DFT results

r2SCAN meta-GGA gives the (131) Pd₃Ni₂Fe surface (space group Cmmm) a surface energy of 1.71 J/m².

r²SCAN+rVV10 gives the (201) surface of LiBi4S7 (space group Cm) a surface energy of 0.29 J/m².

r²SCAN+rVV10 predicts that the (100) SnPdK₂S₄ surface (space group I4/mcm) has a surface energy of 0.37 J/m².

r2SCAN meta-GGA gives the (010) surface of TlGa2N3 (space group Cmc21) a surface energy of 1.47 J/m².

r2SCAN meta-GGA gives the (113) Ir₃Rh₂NiTa₂ surface (space group P-4m2) (no spin) a surface energy of 3.01 J/m².

r²SCAN+D4 predicts that the (0001) As₇P surface (space group R3m) has a surface energy of 0.20 J/m².

r2SCAN meta-GGA predicts that the (10-14) MoMgCa₂O₆ surface (space group R3) has a surface energy of 1.26 J/m².

r2SCAN meta-GGA gives the (11-1) Nb₆ScMgLiO₁₁ surface (space group P2₁/m) a surface energy of 1.54 J/m².

r2SCAN meta-GGA gives the (31-1) V₂Ta₂C₃ surface (space group C2/m) a surface energy of 2.09 J/m².

r2SCAN meta-GGA predicts that the (11-2) Zr₃O₃N₂ surface (space group C2/c) has a surface energy of 1.08 J/m².

r2SCAN meta-GGA predicts that the (001) CrSi₁₁O₂₅ surface (space group P2) (no spin) (remark: may be polar) has a surface energy of 1.11 J/m².

r²SCAN+rVV10 gives the (10-11) Bi₇Mg₈ surface (space group P-3m1) a surface energy of 0.50 J/m².